Calculated properties

* W(110) with one threefold-site O atom per two top-layer W atoms (2×1 periodicity), surface W atom (bonded to 14 W; 3.4 Å below the surface's top heavy atom; one of 16 alike): r²SCAN ΔSCF on r²SCAN+rVV10 geometries (remark: its lab check passed, but had no case like this) binding energy E_b of the tungsten 4f7/2 level with respect to the Fermi energy after calibration to one experimental line 31.40 eV, ΔBE(W 4f7/2) vs. the substrate peak 0.01 eV, initial-state W 4f7/2 chemical shift referenced to the substrate signal -0.03 eV, W 4f7/2 final-state shift vs. the substrate line 0.04 eV